| compound | system | functional | remark | result |
|---|---|---|---|---|
| dissociation of adsorbed CH$_{3}$C(CH$_{2}$)NCH into CH$_{2}$C(CH$_{2}$)NCH* and H* on Si-terminated CoSi$_{2}$(111) | - | optB88-vdW//rev-vdW-DF2 | not checked against measurements | reaction energy at infinite separation of the adsorbed species 0.17 eV |
| β-Si3N4(0001) with 6.0 OH and 6.0 NH per nm² | reaction O-H* + HfCp(NMe2)3 → O-Hf(C5H5)(NMe2)2* + HNMe2 (HfCp(NMe2)3 = (cyclopentadienyl)tris(dimethylamido)hafnium), 1.50 nm² cell | HSE06-D3(BJ)//r2SCAN+rVV10 | not checked against measurements; the slab has a lower form | reaction energy including product desorption, relative to the separated reactants -1.69 eV |
| reaction Hacac* → acac* + H* on Al-terminated θ-CuAl2(001) | Hacac: acetylacetone (enol), acac: acetylacetonate | optB88-vdW//rev-vdW-DF2 | not checked against measurements; the surface itself rearranges | reaction energy at infinite separation of the adsorbed species -1.00 eV |
| *NbCl$_{5}$ + *SiH$_{3}$ → *NbCl$_{4}$ + *SiH$_{3}$Cl on Si-terminated NbSi$_{2}$(10$\bar{1}$2) | - | optB88-vdW//rev-vdW-DF2 | this method puts whole depositions too far uphill | reaction energy at infinite separation of the adsorbed species 0.09 eV |
| amorphous SiO2 of ordinary density, built by bond switching | reaction Si-O + HF → Si-F + H-O of one molecule with one Si-O bond, lowest found in a search over such bonds | rev-vdW-DF2 on r2SCAN+rVV10 geometries | the same calculation in r2SCAN+rVV10 missed its lab check on reaction energies; the glass is a bond-switching model | reaction energy relative to the gas-phase molecule and the pristine glass (negative = exothermic) -1.01 eV |
| bare Cu(111) slab | reaction [C4H4N]* + HfCl4 → Cl* + [C4H4N]HfCl3* at a full inhibitor layer of pyrrole (bound by pyrrole → C4H4N* + ½ H2; 4.0 per nm²), surface cell area 1.48 nm² | rev-vdW-DF2//r2SCAN+rVV10 | not checked against measurements | ΔE$_{rxn}$ (separated reactants → adsorbed products) -1.79 eV |
| Si(110) with H termination away from the reaction site | reaction BH3(g) → BH2* + H* (dissociative adsorption) at two top atoms that surface each other across a trough (bare Si and bare Si), 1.25 nm² supercell | rev-vdW-DF2//r2SCAN+rVV10 | not checked against measurements | energy change on going from the separated reactants to the product -2.23 eV |
| the reaction cyclo[CH(SiCl3)CHCHCHCH]* → (Cp)* + SiCl3* on Si-terminated hexagonal MoSi2(10-11) | - | RPBE//rev-vdW-DF2 | not checked against measurements | reaction energy at infinite separation of the adsorbed species 0.46 eV |
| breakup of surface-bound CH$_{3}$CH$_{2}$CHC into an adsorbed CH$_{3}$CHCHC fragment and one hydrogen adatom on the scandium/silicon-terminated (010) face of ScSi (c the shortest axis, b the longest) | - | optB88-vdW//rev-vdW-DF2 | not checked against measurements; the program warned about an electronic state | reaction energy at infinite separation of the adsorbed species -0.07 eV |
| bare W(110) slab | reaction Mo(CO)6 → Mo(CO)5* + CO* at a full inhibitor layer of 3-hexyne (bound by hexyne → C6H9* + ½ H2; 3.4 per nm²), surface cell area 1.48 nm² | r2SCAN+rVV10 | not checked against measurements; other bonds change too | ΔE$_{rxn}$ (separated reactants → adsorbed products) 0.40 eV |
| the reaction SiH4* → SiH3* + H* on Ni/Si-terminated NiSi(111) | - | rev-vdW-DF2 | not checked against measurements | reaction energy at infinite separation of the adsorbed species -1.21 eV |
| reaction Al(N(CH3)2)3* → Al(N(CH3)2)2* + N(CH3)2* on Al-terminated Al3Ta(110) | - | RPBE//rev-vdW-DF2 | this method puts whole depositions too far uphill | reaction energy at infinite separation of the adsorbed species -0.27 eV |
| elementary step Mo(CH$_{3}$C(O)CHC(CH$_{2}$)O)(ads) → Mo(ads) + CH$_{3}$C(O)CHC(CH$_{2}$)O(ads) on the Mo(321) surface | - | optB88-vdW//rev-vdW-DF2 | this method puts whole depositions too far uphill | reaction energy at infinite separation of the adsorbed species -0.06 eV |
| amorphous Al$_{2}$O$_{3}$ with 7.2 OH/nm² | reaction Mo(PhEt)2 → Mo(PhEt)* + PhEt (Mo(PhEt)2 = bis(ethylbenzene)molybdenum), surface cell area 2.22 nm² | r2SCAN+rVV10 | not checked against measurements; one patch of a glass that a learned potential made; other bonds change too; the slab has a lower form | ΔE$_{rxn}$ (separated reactants → adsorbed products) 0.69 eV; reaction energy including product desorption, relative to the separated reactants 1.36 eV; ΔE$_{des}$ (gaseous product) 0.67 eV |
| the reaction Rh(cod)* + O* → Rh* + cyclo[CH(O)CH2CH2CHCHCH2CH2CH]* on Rh(211) | cod: 1,5-cyclooctadiene | RPBE//rev-vdW-DF2 | this method puts whole depositions too far uphill | reaction energy at infinite separation of the adsorbed species 1.20 eV |
| surface reaction (CH$_{3}$)$_{3}$CNH$_{2}$(ads) → CH$_{3}$C(CH$_{2}$)(CH$_{3}$)NH$_{2}$(ads) + H(ads) on the Mo/N-terminated (001) plane of β-Mo$_{2}$N | - | optB88-vdW//rev-vdW-DF2 | not checked against measurements | reaction energy at infinite separation of the adsorbed species -0.12 eV |
| bare Ru(0001) slab | reaction PhCOOH → C7H5O2* + H* (by C-H scission; PhCOOH = benzoic acid), surface cell area 1.01 nm² | rev-vdW-DF2//r2SCAN+rVV10 | not checked against measurements | ΔE$_{rxn}$ (separated reactants → adsorbed products) -2.56 eV |
| clean TiN (100) facet | reaction HfCl4 → HfCl3* + Cl* at a full inhibitor layer of acetylacetone (enol) (bound by Hacac → C5H7O2* + ½ H2; 3.4 per nm²), less one molecule per cell,, surface cell area 1.78 nm² | rev-vdW-DF2//r2SCAN+rVV10 | not checked against measurements | ΔE$_{rxn}$ (separated reactants → adsorbed products) -2.33 eV |
| dissociation of adsorbed SiFI into SiF* and I* on Si-terminated TaSi$_{2}$(10$\bar{1}$2) | - | rev-vdW-DF2 | not checked against measurements; the surface itself rearranges | reaction energy at infinite separation of the adsorbed species -0.89 eV |
| formation of Al(N(CH$_{3}$)$_{2}$)(Me-amd)* and N(CH$_{3}$)$_{2}$* from the surface-bound amidinate complex Al(N(CH$_{3}$)$_{2}$)2(Me-amd) on the Al/Co-terminated (110) facet of CoAl | Me-amd: N,N'-dimethylacetamidinate | rev-vdW-DF2 | this method puts whole depositions too far uphill | reaction energy at infinite separation of the adsorbed species -0.66 eV |
| reaction SiCl* → Cl* + Si* on Si/Ti-terminated C54-TiSi2(131) (axes a < b < c) | - | r2SCAN+rVV10//rev-vdW-DF2 | not checked against measurements | reaction energy at infinite separation of the adsorbed species -0.97 eV |
| reaction HCl* + O* → OH* + Cl* on Al-terminated γ-TiAl(110) | - | rev-vdW-DF2 | not checked against measurements | reaction energy at infinite separation of the adsorbed species -0.28 eV |
| BPSG (Si$_{28}$B$_{6}$P$_{4}$O$_{75}$ model, Si:B:P = 14:3:2) | reaction Si-O + HF → Si-F + H-O of one molecule with one Si-O bond, attack on Si bonded to 4 O, cleaving one typical 1.61 Å bond to O that bridges 2 Si at 150° | PBE0-D3(BJ) on r2SCAN+rVV10 geometries | the same calculation in r2SCAN+rVV10 missed its lab check on reaction energies; the glass is a bond-switching model | reaction energy relative to the gas-phase molecule and the pristine glass (negative = exothermic) 0.18 eV |
| non-crystalline AlN | reaction Al-N + HF → Al-F + H-N of one molecule with one Al-N bond, reaction at one typical 1.99 Å bond, where the attacked Al has 4 N ligands and the departing N binds 4 Al at 102°, 103° and 126° to that bond | r2SCAN+rVV10 | this method missed its lab check on reaction energies; a learned potential made the glass; other bonds change too; the search is unsure in glasses with a metal; the molecule falls apart with no barrier | reaction energy relative to the gas-phase molecule and the pristine glass (negative = exothermic) -0.56 eV |